Computed values

1. CdIn2SnP4 (I-42m): PBEsol elastic Debye temperature θD 288.8 K
2. VMnRuCo (F-43m, #216): PBEsol elastic Debye temperature θD 460.0 K
3. In2Al2PAs3 (Cmm2, #35): HSE06 elastic Debye temperature θD 330.1 K
4. Pd3Ag2Sn (Cmmm): PBEsol elastic Debye temperature θD 281.8 K
5. CaGaBSnO6 (R3, #146): LDA elastic Debye temperature θD 480.3 K
6. BaMgAl2 (C2/m, #12): PBEsol elastic Debye temperature θD 267.0 K
7. SnGe4Si (Cm, #8): PBEsol elastic Debye temperature θD 331.5 K
8. Cd2BiSbO6 (R3, #146): SevenNet-l3i5 (machine-learned potential) elastic Debye temperature θD 300.3 K